First-principles data

r²SCAN predicts that CdInBr3 (#62) (in the unit cell of MgInBr3) has a calculated band gap of 2.07 eV.